DFT results

| crystal | space group | case | theory | theoretical Eg^dir [eV] |
|---|---|---|---|---|
| MgHfN2 | I-42d | (110) surface, 3.4 Å film | HSE06@PBE | 2.359 |